First-principles data

HSEsol predicts that the (100) surface plane of tetragonal ordered Ga<sub>0.2</sub>Al<sub>0.8</sub>N (I-4) (3.5 Å film) has a valence band maximum below the vacuum level of 6.21 eV. r²SCAN+rVV10 gives a neutral Br vacancy in a sheet of YHBrI (36-atom cell) a theoretical largest E<sub>g</sub> near the Fermi energy of 2.014 eV and a theoretical energy gap between occupied and unoccupied states of 1.104 eV. HSE12 predicts that Na2ZnPH (P21/m) has a theoretical bandgap of 2.48 eV. HSE03 predicts that the (101) surface plane of tetragonal triuranium silicide (7.3 Å film) has a theoretical bandgap of 0.00 eV. Measurements on bulk U3Si (I4/mcm) find a band gap of 0 eV (metallic, no gap). sX-LDA predicts that monoclinic bismuth orthoborate (P2<sub>1</sub>/c) has a theoretical minimum direct band gap of 4.078 eV. vdW-DF-cx gives a neutral copper vacancy (V<sub>Cu</sub>) (6-fold site) in tetragonal CaCu<sub>2</sub>Zn<sub>2</sub> (I4/mmm) (30-atom cell, from the pure elements) (remark: doubtful: it includes the strain energy of another functional's geometry) an energy of formation of 0.77 eV. HSE12 predicts that calcium-site zirconium (Zr<sub>Ca</sub>) in orthorhombic CaTi<sub>3</sub>Bi<sub>4</sub> (Fmmm) (1 in 4) has an electronic density of states near the Fermi level (within about 0.4 eV) of 0.287 states/eV per atom. HSE gives rutile VO2 (P42/mnm) (remark: doubtful: the cells may be in different spin or electronic states, so their differences needn't come from the stated change) an electronic density of states near the Fermi level (within about 0.4 eV) of 0.028 states/eV per atom. HSE predicts that gallium-site aluminum (Al<sub>Ga</sub>) in rhombohedral Sc<sub>4</sub>RhPd<sub>2</sub>Ga (R-3m) (1 in 4) has an electronic density of states near the Fermi level (within about 0.4 eV) of 0.431 states/eV per atom. r²SCAN predicts that hexagonal Nb<sub>4</sub>AlSnC<sub>2</sub> (P-6m2) has an electronic density of states near the Fermi level (within about 0.4 eV) of 0.440 states/eV per atom. MACE-MPA-0 (machine-learned potential) gives a neutral boron interstitial defect (B<sub>i</sub>) in tetragonal Sc<sub>2</sub>CrPt<sub>9</sub> (P4/mmm) (24-atom cell, from the pure elements) an energy of formation of 0.03 eV. GGA-PBEsol predicts that the (110) surface plane of tetragonal Hf<sub>2</sub>MoPd (P4/mmm) (7.0 Å film) has an electronic density of states near the Fermi level (within about 0.2 eV) of 1.175 states/eV per atom. PET-OMat-S+D3(BJ) (machine-learned potential) predicts that As substituting for Se in Cd2SeTe (Pmc21) (1 in 8) has a substitution energy of 1.53 eV. r²SCAN gives tetragonal CsF<sub>2</sub> (I4/mmm) a cell parameter a of 4.176 Å and a c of 7.300 Å. mBEEF predicts that a neutral Mo-on-Al antisite in Mo6PtAl (P-4m2) (32-atom cell, from the pure elements) (remark: doubtful: it includes the strain energy of another functional's geometry) has an energy of formation of 1.33 eV. SCAN predicts that Hg substituting for Al (next to 8 Al and 4 Ti) in TiMoAl6 (P4/mmm) (1 in 24) (remark: doubtful: it includes the strain energy of another functional's geometry) has a substitution energy of 0.86 eV. HSE predicts that a neutral lead vacancy (V<sub>Pb</sub>) in monoclinic PbCd<sub>3</sub>S<sub>4</sub> (Pm) (32-atom cell) has a mean outward relaxation of the nearest neighbours around the defect of -0.128 Å and a maximum change in position of a host atom of 1.084 Å. MS1 gives the (100) surface plane of monoclinic RbMgMnCl<sub>6</sub> (C2) (13.0 Å film) a valence band maximum below the vacuum level of 7.06 eV. GGA-PBEsol gives Sn substituting for As in Pa3As4 (I-43d) (1 in 16) a substitution energy of 1.80 eV. GGA-PBEsol predicts that triclinic Sr<sub>3</sub>Mg<sub>3</sub>Sn<sub>2</sub>O (P1) has an average nearest-neighbor distance for magnesium atoms of 2.106 Å. rev-vdW-DF2 predicts that a two-dimensional crystal of rhombohedral TiSn<sub>2</sub>S<sub>6</sub> (R-3) (2 layers) (remark: doubtful: the cells may differ in a second way, such as a distortion that only some of them made, so their differences needn't come from the stated change) has an electron affinity of 6.41 eV. HSE gives Rb4KI5 (Immm) a theoretical largest E<sub>g</sub> near the Fermi energy of 4.840 eV and a theoretical energy gap between occupied and unoccupied states of 4.840 eV. LDA predicts that the (100) surface plane of tetragonal YRhBi<sub>2</sub> (P4/nmm) (6.8 Å film) (remark: doubtful: it includes the strain energy of another functional's geometry) has a γ<sub>surf</sub> of 0.94 J m⁻². vdW-DF3-opt2 predicts that ε-indium monoselenide has a theoretical energy gap between occupied and unoccupied states of 0.140 eV.